Formula  Space group  Case  Theory  Remark  Result
Ca$_2$Mg$_2$Cu  R-3m, rhombohedral  -  SevenNet-0 (machine-learned potential)  -  G$_H$ 12.65 GPa; Hill-averaged Young's modulus 33.66 GPa; single-crystal elastic constant C11 57.83 GPa; single-crystal elastic constant C12 28.03 GPa; single-crystal elastic constant C13 20.27 GPa; single-crystal elastic constant C33 48.11 GPa
MgAg$_5$Ga$_6$ (010) surface  C2/m, monoclinic  thickness t = 4.4 Å  PET-OMAD-S (machine-learned potential)  -  E$_{surf}$ 0.95 J/m²
La3Ni3Ge2  Cmcm  (010) surface, 10.3 Å film  HISS  doubtful: it includes the strain energy of another functional's geometry  E$_{surf}$ 0.86 J/m²
Tl$_2$ReCl$_6$ (111) surface  Fm-3m, cubic  thickness t = 16.9 Å  HSE  not the ground state  calculated bandgap energy 2.68 eV
Zr$_3$CuAl$_3$Ge$_2$  P-62m, hexagonal  point defect V$_\text{Ge}$ (q = 0), 27 atoms per supercell, pure elements as reference  DFT-LDA  doubtful: it includes the strain energy of another functional's geometry  ΔE$_f$ 3.25 eV
BaPd$_2$Al$_9$  P6/mmm, hexagonal  point defect V$_\text{Al}$ (q = 0) (2-fold site), calculated in a cell of 24 atoms  r²SCAN  -  D(E) averaged from about 0.4 eV below to about 0.4 eV above E$_F$ 0.227 states/eV per atom
Ba$_2$YInAg$_2$S$_2$Se$_4$  C2/m, monoclinic  -  HSE  -  Y–neighbour distance averaged over the 6 closest atoms 2.885 angstrom; In–neighbour distance averaged over the 6 closest atoms 2.817 angstrom
Zr$_4$FeCu$_3$ (110) surface  P4/mmm, tetragonal  thickness t = 6.8 Å  HSE  doubtful: it includes the strain energy of another functional's geometry  E$_{surf}$ 1.73 J/m²
Rb$_2$PdBr$_4$Cl$_2$ (101) surface  I4/mmm, tetragonal  thickness t = 17.6 Å  HSE  -  EA 5.16 eV
IrCo (001) surface  I4$_1$/amd, tetragonal  thickness t = 5.6 Å  HISS  -  calculated bandgap energy 0.00 eV
TaSn$_2$Pt$_2$Se$_{10}$  P-3m1, trigonal  point defect Sn$_\text{Pt}$ (q = 0), 45 atoms per supercell, pure elements as reference  r2SCAN+D3(BJ)-ATM  -  ΔE$_f$ -0.11 eV
Pd$_{12}$InSb$_3$  P4/mmm, tetragonal  point defect Si$_\text{Sb}$ (site 1 of 2), 1 in every 6 substituted  r²SCAN  -  lattice parameter a 3.999 angstrom; c-axis length 15.92 angstrom; average distance from the dopant site to its 12 nearest neighbors 2.757 angstrom; relative variation of the volume per atom -1.586 %
Hf2RuZn  P4/mmm  -  GGA-PBEsol  -  calculated bandgap energy 0.00 eV
Fe$_3$PtNi$_2$  -  (110) surface slab, slab thickness of about 7 Å, indexed in the ordered cell, Fe atoms nearest the surface replaced with Mn  r²SCAN  -  vacuum work function 4.52 eV
FrKI$_2$ (10-10) surface  R-3m, rhombohedral  thickness t = 9.0 Å  TM  -  E$_{vac}$ − E$_{VBM}$ 5.06 eV
SnGe3Se8  C2  -  MACE-MPA-0 (machine-learned potential)  -  G$_H$ 9.77 GPa; Hill-averaged Young's modulus 24.44 GPa; ν$_{VRH}$ 0.251; polycrystalline longitudinal sound velocity 2.561 km/s; v$_t$ (polycrystal) 1.476 km/s; elastic Debye temperature θ$_D$ 157.2 K